crystal; system; functional; remark; result
reaction Mo(C6H6)2(g) + 2 SiH4(g) → MoSi2(s) + 2 C6H6(g) + 4 H2(g); -; optB88-vdW//rev-vdW-DF2; this method missed its lab check, putting depositions too far uphill; "electronic reaction energy -2.97 eV; reaction free energy with each gas at 1 bar (200 °C) -4.73 eV; reaction free energy with each gas at 1 bar (300 °C) -5.08 eV; reaction free energy with each gas at 1 bar (400 °C) -5.43 eV"
AlH3I(ads) → AlH2I(ads) + H(ads) on the Cu(111) surface; -; rev-vdW-DF2; "the path may not begin at the reactant's pose; the saddle is mainly another motion than the bond's breaking"; "Al-H distance in the transition state (breaking bond) 2.02 Å; magnitude of the transition state's imaginary frequency (rigid slab) 6 cm-1; net Bader charge on the adsorbate in the transition state -0.03 e; zero-point correction to the forward barrier -0.01 eV"
ZrO2:Cd (Pca2₁, 6.25% cation-site substitution, 3.12% of O sites vacant for charge balance); stress-free, one quasi-random Zr30Cd2O62 cell, lowest unconstrained path found for polarization reversal in 32 formula units; r²SCAN+rVV10; -; "volume per cation site (at the transition state) 33.87 Å³; calculated band gap (at the transition state) 3.55 eV"
gas-phase abstraction Ni(dmap)2 + OH → Ni(CH3N(CH3)CH2CH(CH2)O)(dmap) + H2O; dmap: 1-dimethylamino-2-propoxide; ωB97X-D3(BJ); -; "reaction entropy at 298 K and 1 bar 23.8 J/(mol K); zero-point contribution to the reaction enthalpy -6.3 kJ/mol"